Within PBEsol on HSE06 geometries, Lu on Hf's site next to Ta on Hf's site in monoclinic HfO2 (P21/c) (charge +1, spin 1/2, about C1 symmetry) is found to have a sum of Hf atomic spin populations of -0.04 electrons, a sum of Lu atomic spin populations of 0.01 electrons, a sum of O atomic spin populations of 1.04 electrons and a sum of Ta atomic spin populations of 0.00 electrons.